Computed values

Crystal	Symmetry	Case	Functional	Remark	Result
GeSb₂Se₄	-	nanosheet, two layers, parallel, Se over Ge	LDA	doubtful	work function 5.8 eV
SnGeTeSe	Pm	-	rev-vdW-DF2	doubtful	electron effective mass 0.19 electron masses
rhombohedral Bi₂ScFeO₆	R3, No. 146	1 + 1 superlattice	LDA	-	magnetic moment 0.5 μB per atom
tetragonal Ba₂TeSe	P4/nmm, No. 129	4 + 4 superlattice	GGA-PBE	-	hole mass (harmonic mean over directions) 0.398 m_e
cubic NiTa₂	Fm3̄m, No. 225	-	GGA-PBEsol	-	formation energy 0.4 eV per atom
Zn2PBr	-	sheet, two layers, turned 180°, Br over Zn	RPBE	doubtful	electron affinity 3.8 eV
monoclinic Fe₂NiPtB₄	Pm, No. 6	2 + 2 superlattice	GGA-PBEsol	-	density of states within about 0.4 eV of the Fermi level 0.450 states/eV per atom; spin polarisation near the Fermi level -18.92 %; largest spin moment on one atom 0.627 μB
HfSTe	-	nanosheet, two layers, parallel, Te over S	PBE+D3(BJ)	-	density of states within about 0.2 eV of the Fermi level 0.223 states/eV per atom; binding energy of the two layers 0.278 J/m²
trigonal InAlSbAs	P3m1, No. 156	2 + 2 superlattice	GGA-PBEsol	-	computed band gap 0.0 eV
tetragonal V₂TaNbO₈	P4̄m2, No. 115	1 + 1 superlattice	CHGNet 0.3.0 (machine-learned potential)	-	bulk modulus 133 GPa
orthorhombic HfTiPd₂Cd₂Zn₂	Pmm2, No. 25	1 + 1 superlattice	PET-MAD-S 1.6 (machine-learned potential)	doubtful	bulk modulus 114 GPa
Sc2InGaAl2N6	P4mm	1 + 1 superlattice	GGA-PBEsol	-	electron effective mass 0.26 electron masses